Crystal  Space group  Theory  Remark  Formation energy [eV per atom]
orthorhombic GeO$_{8}$Si$_{3}$  Fmm2  PBE  doubtful: it includes the strain energy of another functional's geometry  -2.35